First-principles data

compound  system  theory  remark  electric quadrupole coupling constant C_Q of the O-17 nucleus [MHz]
amorphous In-Ga oxide (In:Ga = 3:1)  O atom (bonded to 2 In and 1 Ga; 3.43 Å from the defect) at interstitial H (charge -1; as a hydroxyl; nearest metals In at 2.6 Å, Ga at 2.8 Å, Ga at 2.8 Å, In at 2.9 Å and Ga at 3.0 Å)  LAK on r²SCAN geometries  such values missed their lab check; a learned potential made the glass; it may ionize in a larger cell; metals trap two of the electrons, and in HSE06 such forms are almost never as stable as charge +1; the sign means little, as η is near 1  3.74
amorphous InGaZnO4  O atom (bonded to 1 In and 2 Ga; 2.57 Å from the defect) at an O vacancy holding one H (charge -1; as H on metal; the missing O was bonded to 1 In, 1 Ga and 2 Zn; nearest metals Ga at 1.7 Å, Zn at 2.0 Å, Zn at 2.4 Å, In at 3.1 Å and Ga at 3.2 Å)  HSE06 on r²SCAN geometries  such values missed their lab check; a learned potential made the glass; it may ionize in a larger cell; metals trap two of the electrons, and in HSE06 such forms are almost never as stable as charge +1  4.41